DFT results

[N12] tetragonal Na₂K₂SSe [P4mm, No. 99], neutral interstitial H, supercell size: 24 atoms, reference: pure elements (remark: doubtful: it includes the strain energy of another functional's geometry): E_form = 2.01 eV
[PBEsol] rhombohedral cadmium sulphide [R3m, No. 160], neutral S monovacancy (site 2 of 4), Cd-rich environment, 32 atoms per supercell: E_form = 1.48 eV